1. dissociation of adsorbed Al(C₂H₅)Cl₂ into adsorbed AlCl₂ and C₂H₅ on the Al-terminated NiAl(100) surface: rev-vdW-DF2 (remark: this method missed its lab check) reaction barrier measured from the adsorbed reactant 0.59 eV, saddle-point energy with respect to the gaseous reactant -2.03 eV
2. reaction Rh(EtCp)(cod)* → Rh(EtCp)* + cod* on Rh(111) precovered with 7.6 O per nm², 1.57 nm² cell, cod: 1,5-cyclooctadiene: RPBE//rev-vdW-DF2 (remark: includes a transfer of charge that depends on the cell, and is probably overstated; the layer has a lower arrangement that the search missed; the search may have missed a lower arrangement of the layer; the path may rise further; only an estimate, as no saddle converged; the reactant is unbound in this method, so this means little) reaction barrier measured from the adsorbed reactant 1.65 eV
3. the reaction SiCl3F* → SiCl3* + F* on Ni/Si-terminated NiSi(010) (axes b < a < c): rev-vdW-DF2 (remark: this method missed its lab check; only an estimate, as no saddle converged) reaction barrier measured from the adsorbed reactant 0.36 eV, saddle-point energy with respect to the gaseous reactant -0.02 eV
4. CH₃OH* → CH₂OH* + H* on Ru(0001) already carrying 2.0 × 10¹⁴ CH₂CHCHCH₂/cm², surface cell area 1.02 nm²: rev-vdW-DF2 (remark: this method missed its lab check on clean surfaces' barriers) reaction barrier measured from the adsorbed reactant 0.71 eV, reverse activation energy relative to the separately adsorbed products 0.92 eV
5. reaction Ir(cod)(Cp)* → Ir(cod)* + (Cp)* on Ir(111) precovered with 7.4 O per nm², 1.61 nm² cell, cod: 1,5-cyclooctadiene: rev-vdW-DF2 (remark: this method missed its lab check on clean surfaces' barriers; DFT didn't follow the whole path) reaction barrier measured from the adsorbed reactant 1.79 eV
6. reaction Ru(Cp)* → Ru* + (Cp)* on Al-terminated RuAl(100) precovered with 7.4 Al per nm², surface cell area 1.07 nm²: RPBE//rev-vdW-DF2 (remark: DFT didn't follow the whole path) reaction barrier measured from the adsorbed reactant 2.11 eV, reverse activation energy relative to the separately adsorbed products 0.10 eV
7. the reaction (CH3)2NNH2* → CH3N(CH2)NH2* + H* on Mo(110) precovered with 5.3 I per nm², 1.12 nm² cell: r²SCAN+rVV10//rev-vdW-DF2 (remark: the same calculation in rev-vdW-DF2 missed its lab check on clean surfaces' barriers; the barrier may be too high, as the path starts above the reactants' lowest state) reaction barrier measured from the adsorbed reactant 0.94 eV, coverage-induced shift of the transition-state energy from its clean-surface value, both relative to the gas phase 1.27 eV
8. reaction EtCpH* → (EtCp)* + H* on Al-terminated Ni2Al3(10-11), EtCpH: 1-ethylcyclopentadiene: r²SCAN+rVV10//rev-vdW-DF2 (remark: the same calculation in rev-vdW-DF2 missed its lab check) reaction barrier measured from the adsorbed reactant 0.63 eV, saddle-point energy with respect to the gaseous reactant -1.47 eV
9. COH* dissociation into OH* and C* on the Hf/N-terminated HfN(100) surface: optB88-vdW//rev-vdW-DF2 (remark: the same calculation in rev-vdW-DF2 missed its lab check) reaction barrier measured from the adsorbed reactant 0.04 eV
10. the reaction AlClI* → AlCl* + I* on Al/Cu-terminated η2-CuAl(001) (axes b < c < a): RPBE//rev-vdW-DF2 reaction barrier measured from the adsorbed reactant 0.29 eV
11. the reaction AlH(CH3)2* → AlH(CH3)* + CH3* on Al-terminated Al3Ta(110) precovered with 8.6 CH3 per nm², 1.4 nm² cell: RPBE//rev-vdW-DF2 (remark: an adsorbed state may be short-lived; the layer has a lower arrangement that the search missed; the surface itself rearranges; the layer rearranges into a higher form than its reference, and a lower one may exist; only an estimate, as no saddle converged; a reactant or product has no intact minimum) reaction barrier measured from the adsorbed reactant 1.72 eV
12. SiH₃N(CH₃)₂(a) → SiH₂N(CH₃)₂(a) + H(a) on Si-terminated Mo₃Si(110) predosed to a coverage of 8.9 Cl atoms/nm², surface cell area 1.35 nm²: r²SCAN+rVV10//rev-vdW-DF2 (remark: the same calculation in rev-vdW-DF2 missed its lab check on clean surfaces' barriers; the layer rearranges into a higher form than its reference, and a lower one may exist) reaction barrier measured from the adsorbed reactant 1.69 eV, saddle-point energy with respect to the gaseous reactant 1.17 eV
13. H transfer from adsorbed C₂H₆ to the Mo/Si-terminated tetragonal MoSi₂(110) surface to give C₂H₅* and H*: rev-vdW-DF2 (remark: this method missed its lab check) reaction barrier measured from the adsorbed reactant 0.93 eV, saddle-point energy with respect to the gaseous reactant 0.56 eV
14. reaction Al(CH3CH(CH2)CH3)2(Me-amd)* → Al(CH3CH(CH2)CH3)2* + Me-amd* on Al/Cu-terminated θ-CuAl2(101), Me-amd: N,N'-dimethylacetamidinate: optB88-vdW//rev-vdW-DF2 (remark: the same calculation in rev-vdW-DF2 missed its lab check) reaction barrier measured from the adsorbed reactant 0.28 eV, saddle-point energy with respect to the gaseous reactant -1.46 eV